Computed values

[HSE06@PBE] In₂Sb₂STe₅, two-dimensional structure: calculated band gap = 0.98 eV